Calculated properties

PET-OMat-S (machine-learned potential) predicts that the (110) surface of CoPt3Ni2 (P4/mmm) (7.5 Å film) has a surface energy of 2.14 J/m².